- Ca2LaSi4 in Immm: r2SCAN Ca-3d N(EF) per eV per Ca atom 0.40, La-5d N(EF) per eV per La atom 0.57, La-4f N(EF) per eV per La atom 0.14, Si-3p N(EF) per eV per Si atom 0.23